crystal, theory, remark, result
amorphous 75TiO2–19Bi2O3–6ZrO2 (mol%), r2SCAN+rVV10, a learned potential made the glass, gravimetric density 5.963 g/cm^3; Young's modulus (Y) 98.0 GPa; mean number of nearest neighbours around a cation 5.84; average distance between bonded atoms 2.098 angstrom; ΔE_form -2.79 eV atom⁻¹
amorphous La0.4Si0.35Ta0.25O0.963N0.642, a learned potential, -, specific mass 5.938 g/cm^3; number density 68.98 atoms/nm³; mean cation co-ordination number 5.644
amorphous Ge36S50Se14, r2SCAN+rVV10, a learned potential made the glass, gravimetric density 3.238 g/cm^3; Young's modulus (Y) 21.4 GPa; ⟨CN⟩ 2.69; average distance between bonded atoms 2.274 angstrom; ΔE_form -0.267 eV atom⁻¹
amorphous Ge37Te63, r2SCAN+rVV10, a learned potential made the glass, gravimetric density 5.430 g/cm^3; Young's modulus (Y) 23.4 GPa; ⟨CN⟩ 2.81; average distance between bonded atoms 2.702 angstrom; ΔE_form 0.0585 eV atom⁻¹
amorphous W51B40Ta9, DFT-r2SCAN, a learned potential made the glass, gravimetric density 15.41 g/cm^3; ⟨CN⟩ 11.4; average distance between bonded atoms 2.592 angstrom; ΔE_form -0.0307 eV atom⁻¹
amorphous 81.7TiO2–11.2Nb2O5–7.1Bi2O3 (mol%), r2SCAN+rVV10, a learned potential made the glass, gravimetric density 4.828 g/cm^3; Young's modulus (Y) 107 GPa; mean number of nearest neighbours around a cation 5.75; average distance between bonded atoms 2.009 angstrom; ΔE_form -3.01 eV atom⁻¹
amorphous Sb32Ge18Ga10S40, r2SCAN+rVV10, a learned potential made the glass, gravimetric density 4.504 g/cm^3; Young's modulus (Y) 34.1 GPa; ⟨CN⟩ 3.01; average distance between bonded atoms 2.513 angstrom; ΔE_form -0.210 eV atom⁻¹
amorphous Fe54B32Co14, DFT-r2SCAN, a learned potential made the glass, gravimetric density 7.270 g/cm^3; ⟨CN⟩ 11.9; average distance between bonded atoms 2.389 angstrom; ΔE_form -0.0278 eV atom⁻¹